| crystal | symmetry | system | experiment | method | result |
|---|---|---|---|---|---|
| CaMg2Se3 | P-3m1 | - | - | r2SCAN+rVV10 | ΔH_f -1.7 eV per atom |
| clathrate-I Ge | - | (111) slab | Ge (Fd-3m): surface energy 1.1 J/m² ((111) face, fracture energy, fracture experiments) | DFT-r2SCAN | surface formation energy 0.9 J m⁻² |
| BaSrZrNbO₆ | F-43m | neutral V_Zr center | - | DFT-r2SCAN | total magnetic moment change ΔM upon vacancy formation 0.00 μ_B |
| LaPaTi2N4 | Pmmn | - | - | DFT-r2SCAN | incompressibility 197 GPa |